Computed values

crystal  symmetry  case  method  work function [eV]
IrNi2V(2 1 2) slab  P4/mmm, no. 123  spin polarization neglected  PBEsol  4.76
Al2Fe3Si4(1 1 0) slab  Cmcm, no. 63  spin polarization neglected  r2SCAN  4.68
GaNi6La12(2 1 1) slab  Im-3, no. 204  spin polarization neglected  r2SCAN  2.69
Ti6N5(1 0 1) slab  C2/m, no. 12  -  r2SCAN  2.94
Y2ReC2  Pnma  (010) surface  r2SCAN  3.51
Hf3Si2  P4/mbm  (111) surface  r2SCAN  4.18
marcasite-type RuAs2(1 0 1) slab  Pnnm, no. 58  -  r2SCAN  4.85
AlZr2Si2(2 0 1) slab  P4/mbm, no. 127  -  r2SCAN  4.21
Au4YSi2(1 5 1) slab  Cmmm, no. 65  -  r2SCAN  4.59
AgCu2Y6(1 1 0) slab  Immm, no. 71  -  r2SCAN+rVV10  3.36
Pd2Ta3(0 0 1) slab  I4/mmm, no. 139  -  PBEsol  4.60
B2 MgSc(1 1 0) slab  Pm-3m, no. 221  -  r2SCAN  3.86
Hf2Sb2H(0 0 1) slab  C2/m, no. 12  -  r2SCAN  4.06
Co3FeNb2(21-30) slab  P63/mmc, no. 194  -  r2SCAN  4.21
Pt5Ca(20-21) slab  P6/mmm, no. 191  -  r2SCAN  4.55
Nd3IrSi2  Pnma  (101) surface  r2SCAN  2.58
LuRh3B  Pm-3m  (110) surface  r2SCAN+rVV10  4.23
Ir5Ru2(10-11) slab  R-3m, no. 166  -  r2SCAN  5.26
Al3NiZr2(20-25) slab  R-3m, no. 166  -  r2SCAN+rVV10  3.96
Sc2BaO2(1 0 3) slab  I4/mmm, no. 139  -  r2SCAN+rVV10  2.77
Sc2SbS  R-3m  (10-14) surface  r2SCAN+rVV10  3.61
Y2MgGe2  P4/mbm  (201) surface  r2SCAN  3.70
Al2Pt3Sr(30-31) slab  P6/mmm, no. 191  -  r2SCAN  3.85
Zr5Sn3C  P63/mcm  (11-22) surface  PBEsol  3.76
TiNiRh2  P4/mmm  (111) surface, no spin  r2SCAN  4.79
Ni7Fe5(3 1 -2) slab  C2/m, no. 12  -  r2SCAN  4.90
Cr3Ta2Si(11-20) slab  P63/mmc, no. 194  spin polarization neglected  r2SCAN  3.95
AlPd8(2 1 1) slab  I4/mmm, no. 139  -  r2SCAN  4.72
GaHoGe(10-12) slab  P63/mmc, no. 194  -  r2SCAN  4.03
CoAuSn2  P-3m1  (01-12) surface, no spin  RPBE  4.29
Al2PdTc(1 1 1) slab  P4/mmm, no. 123  -  r2SCAN  4.63
Ti2AlO  P63/mmc  (10-12) surface  r2SCAN  3.45